First-principles data

sodium indium gallium hydride Na2InGaH4 [Amm2], ε_[001] = +1.6%, uniaxial by PET-OMat-S (machine-learned potential) => wavenumber of the lowest-lying optical phonon at the Brillouin zone centre (negative if imaginary) 50.59 cm^-1
WSSe [C2/m] by optPBE-vdW => wavenumber of the lowest-lying optical phonon at the Brillouin zone centre (negative if imaginary) -192.8 cm^-1
intermetallic TaZr2W2Mo [Amm2] by PET-OMAD-S (machine-learned potential) => wavenumber of the lowest-lying optical phonon at the Brillouin zone centre (negative if imaginary) 94.29 cm^-1
TiMoSe2Te2 [P-6m2] by rVV10 => wavenumber of the lowest-lying optical phonon at the Brillouin zone centre (negative if imaginary) 20.17 cm^-1